Relaxed structures from a DFT study of the reaction H2Se(g) → SeH* + H* (dissociative adsorption; SeH goes to the In atom and H to the As atom) at two bonded surface atoms (bare In and bare As) on clean InAs(110)

They can include metastable forms and reference structures, such as a clean host or a free molecule. Learned potentials proposed many of the starting structures, and made any amorphous part.

A slab (As30H14In30Se), relaxed in r2SCAN+rVV10 with the first 24 atoms held:
75
Lattice="12.9031 0 0 0 12.1652 0 0 0 25" pbc="T T F"
H 0 1.01 6
H 4.301 1.01 6
H 8.602 1.01 6
H 0 7.093 6
H 4.301 7.093 6
H 8.602 7.093 6
H 2.151 3.679 6.18
H 6.452 3.679 6.18
H 10.753 3.679 6.18
H 2.151 9.761 6.18
H 6.452 9.761 6.18
H 10.753 9.761 6.18
In 0 0 7.429
In 4.301 0 7.429
In 8.602 0 7.429
As 2.151 4.562 7.429
As 6.452 4.562 7.429
As 10.753 4.562 7.429
In 0 6.083 7.429
In 4.301 6.083 7.429
In 8.602 6.083 7.429
As 2.151 10.645 7.429
As 6.452 10.645 7.429
As 10.753 10.645 7.429
In 2.149 2.953 9.54
In 6.454 2.954 9.541
In 10.753 2.954 9.539
In 2.155 9.029 9.532
In 6.447 9.028 9.532
In 10.753 9.032 9.537
As 0 1.429 9.605
As 4.302 1.433 9.602
As 8.604 1.43 9.602
As 0.003 7.509 9.608
As 4.301 7.502 9.606
As 8.601 7.509 9.608
As 2.148 4.427 11.737
As 6.456 4.427 11.734
As 10.755 4.429 11.732
In 0.002 5.965 11.72
In 4.301 5.953 11.716
In 8.604 5.963 11.719
As 2.153 10.523 11.716
As 6.453 10.526 11.714
As 10.755 10.518 11.729
In 0.001 12.054 11.715
In 4.302 12.06 11.714
In 8.606 12.054 11.713
As 4.302 7.493 13.84
As 0.018 1.439 13.859
As 4.303 1.45 13.859
As 8.589 1.438 13.858
As 0.006 7.511 13.868
As 8.598 7.509 13.866
In 2.169 9.029 13.92
In 6.435 9.031 13.918
In 10.752 9.029 13.945
In 2.163 2.996 13.995
In 6.444 2.996 13.992
In 10.754 2.951 13.961
In 4.302 11.638 15.538
In 8.633 11.629 15.543
In 12.876 11.629 15.544
In 0.011 5.533 15.57
In 8.599 5.532 15.569
In 4.304 5.712 15.764
As 2.147 10.346 16.236
As 6.459 10.348 16.234
As 10.757 4.25 16.274
As 2.163 4.271 16.301
As 6.446 4.27 16.298
As 10.753 10.312 16.281
H 3.256 8.424 17.402
H 5.363 8.431 17.396
Se 4.314 7.529 17.97

A slab (As30H14In30Se), relaxed in r2SCAN+rVV10 with the first 24 atoms held:
75
Lattice="12.9031 0 0 0 12.1652 0 0 0 25" pbc="T T F"
H 0 1.01 6
H 4.301 1.01 6
H 8.602 1.01 6
H 0 7.093 6
H 4.301 7.093 6
H 8.602 7.093 6
H 2.151 3.679 6.18
H 6.452 3.679 6.18
H 10.753 3.679 6.18
H 2.151 9.761 6.18
H 6.452 9.761 6.18
H 10.753 9.761 6.18
In 0 0 7.429
In 4.301 0 7.429
In 8.602 0 7.429
As 2.151 4.562 7.429
As 6.452 4.562 7.429
As 10.753 4.562 7.429
In 0 6.083 7.429
In 4.301 6.083 7.429
In 8.602 6.083 7.429
As 2.151 10.645 7.429
As 6.452 10.645 7.429
As 10.753 10.645 7.429
In 2.148 2.953 9.54
In 6.454 2.953 9.54
In 10.754 2.954 9.539
In 2.155 9.03 9.534
In 6.447 9.028 9.532
In 10.753 9.033 9.538
As 0 1.428 9.606
As 4.301 1.434 9.601
As 8.604 1.431 9.601
As 0.002 7.51 9.608
As 4.301 7.503 9.606
As 8.602 7.508 9.608
As 2.146 4.427 11.736
As 6.457 4.426 11.735
As 10.755 4.426 11.735
In 0.001 5.965 11.72
In 4.3 5.951 11.712
In 8.606 5.961 11.718
As 2.152 10.523 11.719
As 6.454 10.529 11.711
As 10.757 10.519 11.729
In 0.002 12.056 11.719
In 4.301 12.06 11.712
In 8.608 12.055 11.713
As 4.298 7.501 13.829
As 0.018 1.432 13.869
As 8.59 1.433 13.862
As 4.301 1.452 13.855
As 0.006 7.511 13.866
As 8.598 7.513 13.862
In 2.164 9.035 13.931
In 6.434 9.032 13.912
In 10.754 9.031 13.945
In 10.756 2.947 13.965
In 2.159 2.993 13.992
In 6.446 2.991 13.99
In 4.283 11.64 15.534
In 8.64 11.621 15.546
In 0.013 5.538 15.571
In 8.602 5.535 15.561
In 0.001 11.615 15.552
In 4.302 5.715 15.741
As 6.449 10.355 16.224
As 2.167 4.275 16.296
As 6.444 4.279 16.29
As 10.757 4.254 16.275
As 2.159 10.321 16.264
As 10.763 10.311 16.281
H 5.252 8.566 17.312
Se 4.315 7.574 17.956
H 5.444 6.855 18.566

A slab (As30H14In30Se), relaxed in r2SCAN+rVV10 with the first 24 atoms held:
75
Lattice="12.9031 0 0 0 12.1652 0 0 0 25" pbc="T T F"
H 0 1.01 6
H 4.301 1.01 6
H 8.602 1.01 6
H 0 7.093 6
H 4.301 7.093 6
H 8.602 7.093 6
H 2.151 3.679 6.18
H 6.452 3.679 6.18
H 10.753 3.679 6.18
H 2.151 9.761 6.18
H 6.452 9.761 6.18
H 10.753 9.761 6.18
In 0 0 7.429
In 4.301 0 7.429
In 8.602 0 7.429
As 2.151 4.562 7.429
As 6.452 4.562 7.429
As 10.753 4.562 7.429
In 0 6.083 7.429
In 4.301 6.083 7.429
In 8.602 6.083 7.429
As 2.151 10.645 7.429
As 6.452 10.645 7.429
As 10.753 10.645 7.429
In 2.148 2.951 9.539
In 6.453 2.951 9.539
In 10.752 2.954 9.538
In 2.152 9.032 9.536
In 6.449 9.032 9.535
In 10.753 9.033 9.538
As 4.301 1.431 9.604
As 8.604 1.429 9.604
As 12.9 1.429 9.603
As 0 7.508 9.607
As 4.301 7.506 9.602
As 8.602 7.509 9.607
As 2.148 4.423 11.736
As 6.453 4.424 11.735
As 10.752 4.427 11.735
In 4.3 5.95 11.702
In 0 5.961 11.718
In 8.601 5.963 11.717
As 2.15 10.525 11.721
As 6.452 10.525 11.72
As 10.753 10.52 11.728
In 0 12.057 11.717
In 4.3 12.06 11.72
In 8.603 12.055 11.717
As 4.3 7.505 13.815
As 0.013 1.436 13.866
As 4.3 1.434 13.876
As 8.589 1.431 13.867
As 0.002 7.513 13.86
As 8.599 7.514 13.86
In 2.16 9.036 13.933
In 6.438 9.035 13.929
In 10.752 9.037 13.947
In 10.752 2.948 13.962
In 2.161 2.983 13.989
In 6.443 2.979 13.986
In 8.607 11.611 15.549
In 12.892 11.617 15.547
In 0.002 5.54 15.561
In 8.602 5.538 15.558
In 4.296 11.612 15.558
In 4.306 5.699 15.699
As 2.164 4.287 16.29
As 6.443 4.28 16.286
As 10.753 4.251 16.276
As 2.141 10.321 16.264
As 6.45 10.317 16.262
As 10.751 10.318 16.277
Se 4.344 7.642 17.932
H 5.51 6.961 18.515
H 3.438 6.768 18.695
